Computed values

HSE06 on r2SCAN+rVV10 geometries gives non-polar orthorhombic (Pbcn) HfO2 (clamped to the polar phase's (101) plane at +2% biaxial strain, in its own lowest orientation) (remark: not checked against measurements) a relative energy with respect to the ferroelectric Pca2_1 film of 3.0 meV per formula unit.